First-principles data

Calculations on Hf-site co-substituted SrHfO3 perovskite (1 Mg + 1 W, 8-f.u. cell) (lowest-energy config. found, stress = 0, SG P-1, pseudocubic a ≤ b ≤ c) with PBEsol on r²SCAN+rVV10 geometries (remark: not checked against measurements) yield an a-axis Born effective charge averaged over the O atoms of -2.70 e, a site-averaged b-axis Born effective charge of oxygen of -2.71 e and a site-averaged BEC of O along c of -2.66 e.

With PBEsol on r²SCAN+rVV10 geometries, we obtain for a TiO2/SnO2 superlattice (anatase structure, (001) orientation) (alternating 2 and 1 cation layers, stress-free, space group I41/amd, axes of the ideal anatase cell with a ≤ b) (remark: not checked against measurements) an a-axis Born effective charge averaged over the O atoms of -2.81 e, a site-averaged b-axis Born effective charge of oxygen of -2.81 e and a site-averaged BEC of O along c of -2.55 e.

With PBEsol on r²SCAN+rVV10 geometries, we obtain for perovskite BaTiO3 with 1 K for Ba and 1 Nb for Ti in 8 formula units (one quasi-random cell, stress-free, space group Cm, pseudocubic axes a ≤ b ≤ c) (remark: not checked against measurements) an a-axis Born effective charge averaged over the O atoms of -3.02 e, a site-averaged b-axis Born effective charge of oxygen of -3.02 e and a site-averaged BEC of O along c of -2.98 e.

With PBEsol on r²SCAN+rVV10 geometries, we obtain for Zn-doped rock-salt CaO (1 Zn replacing Ca in 16 formula units) (space group I4mm, zero stress, pseudocubic axes with a ≤ b ≤ c) (remark: not checked against measurements; functionals give different space groups) an a-axis Born effective charge averaged over the O atoms of -2.37 e, a site-averaged b-axis Born effective charge of oxygen of -2.37 e and a site-averaged BEC of O along c of -2.37 e.

Calculations on Zn-doped rock-salt CaO (2 Zn replacing Ca in 16 formula units) (one quasi-random cell, stress-free, space group Fmm2, pseudocubic axes a ≤ b ≤ c) with PBEsol on r²SCAN+rVV10 geometries (remark: not checked against measurements) yield an a-axis Born effective charge averaged over the O atoms of -2.37 e, a site-averaged b-axis Born effective charge of oxygen of -2.37 e and a site-averaged BEC of O along c of -2.37 e.

With PBEsol on r²SCAN+rVV10 geometries, we obtain for Nd/Al co-doped BaTiO3 perovskite (3 Nd replacing Ba and 3 Al replacing Ti per 8 f.u.) (single quasirandom supercell with P1 symmetry at zero stress, pseudocubic axes a, b, c from shortest to longest) (remark: not checked against measurements) an a-axis Born effective charge averaged over the O atoms of -2.87 e, a site-averaged b-axis Born effective charge of oxygen of -2.95 e and a site-averaged BEC of O along c of -2.93 e.

Calculations on Zr-site co-substituted SrZrO3 perovskite (1 Sc + 1 Ta, 8-f.u. cell) (lowest-energy config. found, stress = 0, SG P-1, pseudocubic a ≤ b ≤ c) with PBEsol on r²SCAN+rVV10 geometries (remark: not checked against measurements) yield an a-axis Born effective charge averaged over the O atoms of -2.78 e, a site-averaged b-axis Born effective charge of oxygen of -2.81 e and a site-averaged BEC of O along c of -2.82 e.